## AlNTi2 (P63/mmc), neutral vacancy on the Ti sublattice, referenced to elemental Ti
RPBE on rescaled r²SCAN geometries results
remark: not checked against measurements
energy of formation: 3.2 eV